Calculated properties

According to r2SCAN, Cd2TeS (space group R3m) has a net magnetic moment μ of 0.0 μB per atom.
At the r2SCAN+rVV10 level, LiInSeS (space group Pna2$_1$, orthorhombic) shows a net magnetic moment μ of 0.0 μB per atom.